Computed values

[LDA] NiIn5 (I4/mcm), +0.75% biaxial strain in the (001) plane: calculated electronic band gap = 0.00 eV
[DD-RSH-CAM] NaAl2S3I (Cm): calculated electronic band gap = 4.49 eV
[optB88-vdW] FeNi2Te4 (C2/m): calculated electronic band gap = 0.00 eV
[PBEsol+DMFT] intermetallic VMnCoPd (#47), on the lattice of VMnCoNi: calculated electronic band gap = 0.00 eV
[HSE06] VCoGe2 (vanadium cobalt germanide) (#129), -0.5% biaxial strain in the (001) plane: calculated electronic band gap = 0.00 eV
[GW (G0W0 from r2SCAN)] CS2 (carbon disulfide) (#64): calculated electronic band gap = 6.23 eV
[r²SCAN] Ni2AgCu2Al5 (C2/m), +2.4% biaxial strain in the (010) plane, other dimensions held: calculated electronic band gap = 0.00 eV
[r²SCAN] Zn2SnMg2Se5 (zinc tin magnesium selenide) (#107): calculated electronic band gap = 0.00 eV
[PBEsol] RbBiCl6 (rubidium bismuth chloride) (#166): calculated electronic band gap = 0.38 eV
[r²SCAN] L10 NiPt (P4/mmm), +2.4% biaxial strain in the (100) plane: calculated electronic band gap = 0.00 eV; vs experiment: unstrained Pt0.5Ni0.5 (alloy, disordered fcc, Fm-3m): band gap = 0 eV (a metal, no gap)
[HSEsol] intermetallic Ti2Mo5Co (#47), +2% uniaxial strain along [100]: calculated electronic band gap = 0.00 eV
[HSE12s] Nb3VCr2Co2 (Cmmm): calculated electronic band gap = 0.00 eV